Simulation summary

- Co$_{2}$AuCuN (No. 123): PET-OMat-S (machine-learned potential) (remark: not the ground state) bulk modulus 174 GPa